When GaIrTiCa (space group F-43m, cubic) is calculated with TM (remark: doubtful), the conduction-band effective mass is 0.99 m_e.
We ran BEEF-vdW on Cu2ZrCa (space group P4/mmm, tetragonal) and found that its near-Fermi-level density of states (DOS, window half-width ≈ 0.4 eV) is 0.822 states/eV per atom.
We ran GGA-PBEsol on the (10-10) facet of Sn2In2AuSb (space group R-3m, rhombohedral) (t_film = 9.2 Å) and found that its specific surface energy is 0.44 J/m2.
When the (100) surface of Tl2ZnSiTe4 (space group I-42m) (12.5 Å film) is calculated with r²SCAN, the CBM depth below vacuum is 4.63 eV.